Pb2STe (space group No. 12) by HSE06 → calculated band gap 1.07 eV
BaZnGa2Ge (space group No. 5) by r2SCAN → formation energy -0.42 eV/atom
Mn2FePt9 (space group No. 164) by PBEsol+SOC → magnetic moment 1.06 μB/atom
Nb4Al (space group No. 69), +1.5% uniaxial strain along [001] by PET-OMAD-S (machine-learned potential) → volume 17.2 Å³/atom